{"compound": "SrO", "space_group": "P63/mmc", "method": "r2SCAN + spin-orbit coupling", "valence spin splitting [meV]": 0.00, "valence spin splitting coefficient α [eV Å]": 0.00, "conduction spin splitting [meV]": 0.00, "conduction spin splitting coefficient α [eV Å]": 0.00}
{"compound": "NaCuNiF6 (sodium copper nickel fluoride)", "space_group": "P-31c", "method": "r2SCAN+U", "computed band gap [eV]": 1.56}
{"compound": "Gd3Sn7", "space_group": "Cmmm", "method": "r2SCAN meta-GGA", "log moment slope with log volume": 0.04, "hydrostatic bulk modulus [GPa]": 61.0}
{"compound": "RbRaVS4", "space_group": "P21/m", "method": "r2SCAN+rVV10", "electron density of states mass [m_e]": 3.4, "effective density of conduction states at 300 K [per cm³]": 1.6e+20, "distance to the next conduction band [eV]": 0.09, "hole mass [m_e]": 1.7, "hole density of states mass [m_e]": 3.7, "effective density of valence states at 300 K [per cm³]": 1.8e+20}
{"compound": "intermetallic Nb4FeBi2", "space_group": "I4/mcm", "method": "r2SCAN meta-GGA", "volume [Å³/atom]": 20.2}
{"compound": "LiAsTeO6", "space_group": "P-31c", "method": "r2SCAN meta-GGA", "volume [Å³/atom]": 11.2}
{"compound": "Ca2PdIn", "space_group": "R3m", "method": "r2SCAN+rVV10", "states at the Fermi level [per eV per atom]": 0.68}
{"compound": "BaPd2Zn", "space_group": "Pmmn", "method": "r2SCAN meta-GGA", "electrons per atom (filled shells, Ba 5p)": 6.0, "band centre from the Fermi level (filled shells, Ba 5p) [eV]": -13.76, "electrons per atom (filled shells, Pd 4d)": 9.6, "band centre from the Fermi level (filled shells, Pd 4d) [eV]": -2.72, "electrons per atom (filled shells, Zn 3d)": 10, "band centre from the Fermi level (filled shells, Zn 3d) [eV]": -7.12}